Within optB88-vdW, MgGa2Se4 (space group R3m, rhombohedral) is found to have an electronic DOS in a window of about ±0.4 eV centered on the Fermi energy of 0.376 states/eV per atom.
MgScAu (space group P-62m, hexagonal) was studied in r2SCAN, where its a-axis lattice constant equals 7.329 angstrom, its unit-cell edge length c equals 3.887 angstrom, its density equals 7.335 g/cm3 and its ⟨dNN⟩ equals 2.797 angstrom.
POI3 (space group Pmn21) was studied in HSE06+D3 (remark: doubtful: the cell may not be fully relaxed), where its theoretical minimum direct band gap equals 3.283 eV.
Ba2Fe2OSe2H2 (space group I4/mmm, tetragonal) was studied in CHGNet 0.3.0 (machine-learned potential) (remark: without LO-TO splitting), where its highest Γ-point phonon frequency equals 748 cm^-1.